Compound & Case & Theory & Remark & Result \\
\hline
Mo(110) (clean surface) & reaction [C4H9S]* + SiH3(NiPr2) → NiPr2* + [C4H9S]SiH3 (SiH3(NiPr2) = (diisopropylamino)silane) at a full inhibitor layer of butanethiol (bound by BuSH → C4H9S* + ½ H2; 5.9 per nm²), less one molecule per cell,, A = 1.54 nm² per cell & rev-vdW-DF2//r2SCAN+rVV10 & not checked against measurements; from a constrained structure, not a true saddle & transition-state energy (relative to the separated reactants) 3.71 eV; activation barrier (from the adsorbed state) 4.14 eV \\
Ru(0001) (clean surface) & reaction [C2H5O]* + Ru(EtCp)2 → EtCp* + [C2H5O]Ru(EtCp) (Ru(EtCp)2 = bis(ethylcyclopentadienyl)ruthenium) at a full inhibitor layer of ethanol (bound by EtOH → C2H5O* + ½ H2; 5.7 per nm²), A = 1.57 nm² per cell & r2SCAN+rVV10 & not checked against measurements; from a constrained structure, not a true saddle; the top may be a constrained point on the way into the layer & transition-state energy (relative to the separated reactants) 2.29 eV \\
W(110) (clean surface) & reaction HfCl4 → HfCl3* + Cl* at a full inhibitor layer of dichlorodimethylsilane (bound by SiMe2Cl2 → SiC2H6* + 2 Cl*; 2.0 per nm²), A = 1.48 nm² per cell & rev-vdW-DF2//r2SCAN+rVV10 & not checked against measurements; from a constrained structure, not a true saddle; the inhibitors move aside, over an unknown barrier & transition-state energy (relative to the separated reactants) -0.69 eV; activation barrier (from the adsorbed state) 0.25 eV; shift of the transition-state energy by the inhibitor (inhibited less uninhibited surface, each at its best site) 1.93 eV \\
amorphous SiO$_{2}$ surface with an OH density of 4.1 nm⁻² & reaction O-H* + Si2Cl6 → O-Si(SiCl3)Cl2* + HCl at a full inhibitor layer of (dimethylamino)trimethylsilane (bound by SiMe3(NMe2) + H* → SiC3H9* + C2H7N; 2.8 per nm²), A = 1.45 nm² per cell & rev-vdW-DF2//r2SCAN+rVV10 & not checked against measurements; one patch of a glass that a learned potential made; the slab has a lower form & transition-state energy (relative to the separated reactants) 2.12 eV; activation barrier (from the adsorbed state) 2.58 eV; shift of the transition-state energy by the inhibitor (inhibited less uninhibited surface, each at its best site) 2.00 eV; reaction energy (from the separated reactants to the adsorbed products) 0.89 eV; reaction energy (from the separated reactants to the separated products) 1.10 eV \\